Calculated properties

PBEsol+DMFT predicts that VTaC2 (R-3m) (on the lattice of HfTaC2) has a largest lasting magnetic moment of any d shell in the paramagnetic regime of 0.338 μ_B, a largest instantaneous d-shell magnetic moment of 1.842 μ_B and a quasiparticle mass enhancement of 1.308.
PBEsol+DMFT gives NbPt2S3Se3 (P3m1, #156) a largest lasting magnetic moment of any d shell in the paramagnetic regime of 0.200 μ_B, a largest instantaneous d-shell magnetic moment of 1.713 μ_B and a quasiparticle mass enhancement of 1.140.